Computed values

We ran r2SCAN on FrGaP in Immm and found that its heat of formation is -0.44 eV/atom.